Computed values

Task: estimate the MACE-MPA-0 (machine-learned potential) result for Ni(i)⁰ in tantalum nickel telluride (TaNiTe2) (Pmna) (32-atom cell, chemical potentials of the pure elements) (remark: doubtful: it includes the strain energy of another functional's geometry).
Answer: formation enthalpy 0.6 eV

Q: What does rev-vdW-DF2 give for Vac(Sb)⁰ (site 5 of 6) in a sheet of Sb6S4Te5 (30-atom cell, chemical potentials of the pure elements) (remark: doubtful: it includes the strain energy of another functional's geometry)?
A: The formation enthalpy is 1.6 eV.

Task: estimate the LDA result for a neutral P vacancy (site 2 of 2) in MgP2 (Pna21) (48-atom cell, Mg-rich) (remark: doubtful: it includes the strain energy of another functional's geometry).
Answer: formation enthalpy 1.9 eV

Q: What does MACE-MPA-0 (machine-learned potential) give for Vac(Ni)⁰ (site 1 of 3) in rhodium nickel germanide (RhNi3Ge4) (Pm) (32-atom cell, chemical potentials of the pure elements)?
A: The formation enthalpy is 1.2 eV.

Task: estimate the PBEsol result for a neutral Sc vacancy (site 4 of 4) in Sc4InGa3N8 (P3m1) (48-atom cell, from the pure elements).
Answer: formation enthalpy 9.9 eV

Q: What does PBEsol give for a neutral Ga-on-Zr antisite in Zr4ZnGa (I422) (24-atom cell, from the pure elements)?
A: The formation enthalpy is 0.4 eV.

Task: estimate the HSE06 result for Cu(Co)⁰ (next to 2 Ag, 4 Co and 6 Cu) in Co3Ag2Cu3 intermetallic (Cm) (24-atom cell, chemical potentials of the pure elements) (remark: doubtful: it includes the strain energy of another functional's geometry).
Answer: formation enthalpy -0.7 eV

Q: What does r²SCAN-L give for a neutral Bi interstitial in Ca5Bi3O12 (P-62m) (40-atom cell, from the pure elements) (remark: doubtful: it includes the strain energy of another functional's geometry)?
A: The formation enthalpy is -0.1 eV.

Q: What does r²SCAN+SOC give for Te(i)⁰ in zirconium aluminum telluride (Zr6AlTe2) (P31m) (27-atom cell, chemical potentials of the pure elements) (remark: doubtful: it includes the strain energy of another functional's geometry)?
A: The formation enthalpy is 3.2 eV.

Task: estimate the rMS-RPBEl result for a neutral Au vacancy in BaSrAu4 (P6/mmm) (24-atom cell, from the pure elements) (remark: doubtful: it includes the strain energy of another functional's geometry).
Answer: formation enthalpy 0.9 eV

Task: estimate the LDA result for Vac(Zn)⁰ (site 5 of 8) in ordered ZnS0.375Te0.625 (Pm) (32-atom cell, chemical potentials of the pure elements) (remark: doubtful: it includes the strain energy of another functional's geometry).
Answer: formation enthalpy 2.1 eV

Task: estimate the r²SCAN result for Bi(Te)⁰ (next to 1 Bi and 5 In) in indium bismuth telluride (In3BiTe4) (I4/mmm) (32-atom cell, chemical potentials of the pure elements).
Answer: formation enthalpy 0.6 eV

Q: What does PBEsol give for a neutral Hf-on-In antisite in MgHf4InN2 (P-6m2) (32-atom cell, from the pure elements)?
A: The formation enthalpy is 0.9 eV.

Q: What does PBEsol give for O(i)⁰ in lead aluminum tantalum oxide (Pb2AlTaO6) (Fm-3m) (30-atom cell, chemical potentials of the pure elements)?
A: The formation enthalpy is 1.8 eV.

Q: What does HSE06 give for O(i)⁰ in calcium magnesium selenide (Ca4MgSe5) (R-3m) (30-atom cell, chemical potentials of the pure elements) (remark: doubtful: it includes the strain energy of another functional's geometry)?
A: The formation enthalpy is -1.0 eV.

Task: estimate the HSE06 result for Vac(Ge)⁰ in niobium germanide (Nb5Ge) (Cmmm) (in the germanium-rich limit, using a cell of 24 atoms) (remark: doubtful: it includes the strain energy of another functional's geometry).
Answer: formation enthalpy 3.9 eV

Task: estimate the HSE06 result for Vac(S)⁰ (site 1 of 6) in ordered ZnS0.75Se0.25 (Cm) (32-atom cell, chemical potentials of the pure elements).
Answer: formation enthalpy 4.0 eV

Task: estimate the SevenNet-0 (machine-learned potential) result for Vac(Se)⁰ (6-fold site) in strontium calcium manganese selenide (SrCaMnSe3) (Cmcm) (36-atom cell, chemical potentials of the pure elements) (remark: not the ground state).
Answer: formation enthalpy 3.2 eV

Task: estimate the r²SCAN result for Vac(Ni)⁰ in Mo2CoNi intermetallic (I4/mmm) (32-atom cell, chemical potentials of the pure elements).
Answer: formation enthalpy 2.3 eV

Task: estimate the PET-OMat-S (machine-learned potential) result for a neutral B vacancy (site 2 of 3) in ScAl2B3N6 (Cm) (36-atom cell, from the pure elements).
Answer: formation enthalpy 3.9 eV

Task: estimate the r²SCAN+rVV10 result for a neutral Rb vacancy (5-fold site) in RbSO2H (C2/m) (40-atom cell, from the pure elements).
Answer: formation enthalpy 4.5 eV

Q: What does r²SCAN-L give for Cu(Ni)⁰ in nickel copper silicide (NiCu2Si) (I-4m2) (32-atom cell, chemical potentials of the pure elements) (remark: doubtful: it includes the strain energy of another functional's geometry)?
A: The formation enthalpy is 0.6 eV.

Task: estimate the rVV10 result for Vac(Ta)⁰ in tantalum niobium tungsten sulfide (TaNbW2S8) (P-6m2) (48-atom cell, chemical potentials of the pure elements).
Answer: formation enthalpy 4.9 eV

Q: What does HSE06 give for N(i)⁰ in lanthanum iron germanide (LaFe3Ge2) (P63/mmc) (36-atom cell, chemical potentials of the pure elements) (remark: doubtful: it includes the strain energy of another functional's geometry)?
A: The formation enthalpy is 0.3 eV.

Q: What does PET-OMat-S (machine-learned potential) give for Al(Sb)⁰ (site 2 of 2) in ordered AlP0.4Sb0.6 (I-4m2) (50-atom cell, chemical potentials of the pure elements)?
A: The formation enthalpy is 2.3 eV.

Task: estimate the HSE06 result for Va(V)⁰ (site 1 of 4) in V15Ru intermetallic (Pm-3m) (in the ruthenium-rich limit, using a cell of 32 atoms) (remark: doubtful: it includes the strain energy of another functional's geometry).
Answer: formation enthalpy 2.6 eV

Q: What does r²SCAN give for Vac(Pd)⁰ in palladium silver telluride (Pd4Ag3Te) (I4/mmm) (32-atom cell, chemical potentials of the pure elements)?
A: The formation enthalpy is 0.5 eV.

Task: estimate the HSE06 result for Vac(Ag)⁰ (next to 8 Ag and 4 Au) in Au2Ag7InSn2 intermetallic (Amm2) (36-atom cell, chemical potentials of the pure elements) (remark: doubtful: it includes the strain energy of another functional's geometry).
Answer: formation enthalpy 0.9 eV

Task: estimate the PBEsol result for Ru(Ni)⁰ (site 2 of 3) in Nb2Ru3Ni3Al4 intermetallic (P1) (36-atom cell, chemical potentials of the pure elements) (remark: doubtful: it relaxed to a cell whose proportions differ from the given one's by over 8%).
Answer: formation enthalpy -0.3 eV

Q: What does PET-MAD-S 1.6 (machine-learned potential) give for Vac(Hg)⁰ (site 2 of 3) in ordered Hg0.5Zn0.5Te (P1) (24-atom cell, chemical potentials of the pure elements)?
A: The formation enthalpy is 1.5 eV.

Task: estimate the rSCAN result for Ti(Ir)⁰ in TiIrCuAl6 intermetallic (P4mm) (36-atom cell, chemical potentials of the pure elements) (remark: doubtful: it includes the strain energy of another functional's geometry).
Answer: formation enthalpy 3.2 eV

Q: What does LDA give for Vac(Br)⁰ (site 2 of 2) in sodium cadmium tin bromide (Na2CdSnBr6) (R3) (30-atom cell, chemical potentials of the pure elements) (remark: doubtful: it includes the strain energy of another functional's geometry)?
A: The formation enthalpy is 3.2 eV.